When the hafnium zinc antimonide Hf$_{5}$ZnSb$_{3}$ in No. 193 is calculated with DFT-r2SCAN, the elastic constant C$_{11}$ is 235 GPa, the elastic constant C$_{12}$ is 83.2 GPa, the elastic constant C$_{13}$ is 64.0 GPa, the elastic constant C$_{33}$ is 271 GPa and the elastic constant C$_{44}$ is 62.4 GPa.